Computed values

PBE gives GeHfO6Zn2 [R3] a calculated bandgap of 2.82 eV.
PBE predicts that a two-dimensional crystal of SbSeTe2Y has a calculated bandgap of 1.27 eV.
PBEsol gives HfN3TiV [P3m1] ((11-20) in-plane biaxial strain of -0.8%) (remark: doubtful) a calculated bandgap of 0.00 eV.
PBEsol predicts that C2CrN2W3 [Fmm2] ((001) in-plane biaxial strain of -2.4%) has a calculated bandgap of 0.00 eV.